Calculated properties

## Si(SiH₃)₃-H + HF (Si-H cleavage in water, Si cluster model), no further explicit waters, etchant at 1 mol/L, direct path with no adduct
LC-ωPBE-D3(BJ)/SMD//B3LYP-D4 results
remark: this method missed its lab check
Gibbs energy of the reactant complex relative to the separated reactants (25 °C): 16.0 kJ/mol
Gibbs energy of the transition state relative to the separated reactants (Si-F forms, Si-H breaks and H transfer, 25 °C): 179.1 kJ/mol
Gibbs energy of the product complex relative to the separated reactants (25 °C): -49.7 kJ/mol